low-cristobalite SiO₂(101) (single-silanol coverage: 4.9 nm⁻²), band of the O-H stretch of weakly hydrogen-bonded OH bonded to Si (one mode per cell) at the reacting site before the step O-MoCl4* + N2H4 → O-MoCl3(NHNH2)* + HCl (earlier: MoCl5 binds at O-H and loses Cl as HCl), cell area 1.6 nm²
functional: r2SCAN+rVV10
remark: not checked against measurements
infrared intensity per cell for polarization perpendicular to the surface: 150 km/mol

β-Si3N4(0001) with 6.0 NH2 and 6.0 NH per nm², band of the N-H stretch of weakly hydrogen-bonded NH bonded to Ru and Si (one mode per cell) at the reacting site after the step N-H* + Ru(EtCp)(dmpd) → N-Ru(EtCp)* + Hdmpd (dmpd = 2,4-dimethylpentadienyl), 1.5 nm² cell
functional: r2SCAN+rVV10
remark: not checked against measurements; the product may have lower forms
infrared intensity per cell for polarization perpendicular to the surface: 2.8 km/mol